AuCu4Y in F-43m; r2SCAN meta-GGA; net spin moment: 0.00 Bohr magnetons per atom
BiSrK in P4/nmm, start: HSE06; GW (G₀W₀@HSE06); calculated energy band gap: 1.73 eV
AlLiK2P2 in Ibam; r2SCAN+rVV10; volumetric mass density: 2.13 g/cm3; atomisation energy per atom: 3.18 eV atom⁻¹
AgSH in Ama2; r2SCAN meta-GGA; net spin moment: 0.00 Bohr magnetons per atom
BaCo3O4 in P2/m; r2SCAN+U; calculated direct band gap: 1.82 eV
CuNaTe in P4/nmm; r2SCAN meta-GGA; ε∞ (r2SCAN): 7.49
BeLi2H4 in P-42c; r2SCAN meta-GGA; heat of formation: -0.27 eV atom⁻¹
Al2La2Si3 in R-3m; r2SCAN meta-GGA; calculated energy band gap: 0.00 eV
KTlO2 in R-3m; r2SCAN meta-GGA; cell volume per atom: 15.8 Å^3/atom
NiC2N2 in C2/m; r2SCAN meta-GGA; volumetric mass density: 2.42 g/cm3; E_compound − E_competing phases: 299 meV atom⁻¹; atomisation energy per atom: 5.60 eV atom⁻¹; vs experiment: NiC2N2 (tetragonal): density 2.393 g/cm³
AuSbTe in C2/c; r2SCAN+rVV10; volumetric mass density: 9.09 g/cm3; atomisation energy per atom: 3.16 eV atom⁻¹
TlICl4 in Cccm; r2SCAN meta-GGA; heat of formation: -0.63 eV atom⁻¹
Yb2FeAl3 in R-3m; r2SCAN meta-GGA; volumetric mass density: 7.02 g/cm3; E_compound − E_competing phases: 5 meV atom⁻¹; atomisation energy per atom: 3.62 eV atom⁻¹; total density of states (TDOS) at EF: 0.78 per eV per atom
RuRbP in P4/nmm; rev-vdW-DF2; net spin moment: 0.00 Bohr magnetons per atom
Ni2Gd3 in P-4c2; DFT (PBE); volumetric mass density: 8.44 g/cm3; E_compound − E_competing phases: 129 meV atom⁻¹; atomisation energy per atom: 4.32 eV atom⁻¹; total density of states (TDOS) at EF: 1.15 per eV per atom
cubic MgRbH3; r2SCAN meta-GGA; cell volume per atom: 13.8 Å^3/atom
AlCsAsBr7 in P3m1; r2SCAN+rVV10; net spin moment: 0.00 Bohr magnetons per atom
K3BeF5 in I4/mcm; r2SCAN+rVV10; volumetric mass density: 2.80 g/cm3; E_compound − E_competing phases: -6 meV atom⁻¹; atomisation energy per atom: 4.51 eV atom⁻¹
ReF4 in P2/c; r2SCAN meta-GGA; heat of formation: -2.13 eV atom⁻¹
HgK2Se2 in Ibam; r2SCAN meta-GGA; net spin moment: 0.00 Bohr magnetons per atom
Ca2NI in P63/mmc; the RPA on the volume (on PBEsol's orbitals); RPA equilibrium volume: 22.67 Å^3/atom
Sb3O4Cl in P2/c; DFT (PBE); volumetric mass density: 5.01 g/cm3; E_compound − E_competing phases: -1 meV atom⁻¹; atomisation energy per atom: 4.00 eV atom⁻¹
Cs3Sn2HO3 in P-3m1; HSE06 hybrid DFT; calculated direct band gap: 2.25 eV
Cs2CoAuF6 in I4/mmm; r2SCAN+U; maximum local magnetic moment: 1.90 Bohr magnetons; magnetisation μ0M: 0.13 T; ferromagnetic stabilization energy relative to the lowest competing magnetic order: 3 meV per magnetic atom